First-principles data

wurtzite CoO (P63mc) | DFT (r2SCAN) | volumetric mass density: 5.40 g cm⁻³ | cohesive energy E_c: 4.89 eV/atom [lab value: CoO (Fm-3m): cohesive energy 937 kJ/mol (heats of formation); CoO (rocksalt, Fm-3m): density 6.5 g/cm³]
MgZr6CdAl2 (Cmmm) | DFT (r2SCAN) | volumetric mass density: 5.81 g cm⁻³ | energy relative to competing phases: 28 meV/atom | cohesive energy E_c: 4.67 eV/atom | total density of states (TDOS) at E_F: 0.69 per eV per atom
Li3Pd2Cu (P-3m1) | DFT (r2SCAN) | volumetric mass density: 6.08 g cm⁻³ | cohesive energy E_c: 3.05 eV/atom | total density of states (TDOS) at E_F: 0.304 per eV per atom
Li2TlSb (Fm-3m) | r2SCAN+rVV10 | volumetric mass density: 6.57 g cm⁻³ | energy relative to competing phases: 33 meV/atom | cohesive energy E_c: 2.56 eV/atom
AcTc4Ga2 (Cmmm) | DFT (r2SCAN) | volumetric mass density: 9.55 g cm⁻³ | energy relative to competing phases: 37 meV/atom | cohesive energy E_c: 5.18 eV/atom | total density of states (TDOS) at E_F: 0.73 per eV per atom
CoAlV2O8 (Pm) | DFT (PBE) | volumetric mass density: 4.15 g cm⁻³ | energy relative to competing phases: 122 meV/atom | cohesive energy E_c: 5.77 eV/atom | total density of states (TDOS) at E_F: 0.07 per eV per atom
BaZnAsP (P4/nmm) | r2SCAN+rVV10 | volumetric mass density: 5.46 g cm⁻³ | energy relative to competing phases: 72 meV/atom | cohesive energy E_c: 3.47 eV/atom | total density of states (TDOS) at E_F: 0.07 per eV per atom
Sr2Y5As5 (I4/mmm) | r2SCAN+rVV10 | volumetric mass density: 4.68 g cm⁻³ | cohesive energy E_c: 4.90 eV/atom
CaNiBN (P4/nmm) | DFT (r2SCAN) | volumetric mass density: 4.40 g cm⁻³ | energy relative to competing phases: -63 meV/atom | cohesive energy E_c: 5.41 eV/atom | total density of states (TDOS) at E_F: 0.12 per eV per atom [lab value: density 4.309 g/cm³ (tetragonal, from X-ray cell)]
NaHSe (sodium hydrogen selenide) (R-3m) | r2SCAN+rVV10 | volumetric mass density: 3.03 g cm⁻³ | cohesive energy E_c: 2.76 eV/atom
HgIBr (P42mc) | r2SCAN+D4 | volumetric mass density: 6.06 g cm⁻³ | energy relative to competing phases: 24 meV/atom
NaGaO2 (sodium gallate) (R-3m) | DFT (r2SCAN) | volumetric mass density: 5.04 g cm⁻³ [lab value: NaGaO2 (β-NaFeO2 type, Pna21): density 3.91 g/cm³]